Crystal & Symmetry & System & Theory & Result \\
\hline
Gd$_{5}$Ru$_{2}$ & C2/c, #15 & (100) slab, Gd-terminated, with Ru beneath & r2SCAN meta-GGA & outward relaxation of surface Gd atoms relative to the slab center -0.15 angstrom \\
SrCaZnSb$_{2}$ & Cmc2$_{1}$, #36 & (100) slab, SrCaZnSb$_{2}$-terminated, with SrCaZnSb$_{2}$ beneath & r²SCAN+rVV10 & outward relaxation of surface Ca atoms relative to the slab center -0.16 angstrom; outward relaxation of surface Sr atoms relative to the slab center -0.10 angstrom; outward relaxation of surface Zn atoms relative to the slab center -0.23 angstrom; outward relaxation of surface Sb atoms relative to the slab center 0.13 angstrom \\
anti-rutile Ti$_{2}$N & - & (100) slab, Ti-terminated, with N beneath & r2SCAN meta-GGA & outward relaxation of surface Ti atoms relative to the slab center -0.25 angstrom \\
Y5Si4 & P21/c & (100) surface, ending in Si over Y and Y & r2SCAN meta-GGA & outward relaxation of surface Si atoms relative to the slab center -0.14 angstrom \\